Simulation summary

[r2SCAN] InGaSe2 [I222, orthorhombic]: lattice constant a = 6.559 Å, unit-cell parameter b = 7.941 Å, length of lattice vector c = 8.023 Å, theoretical density = 5.444 g/cm³, average distance from each atom to its closest neighbor = 2.670 Å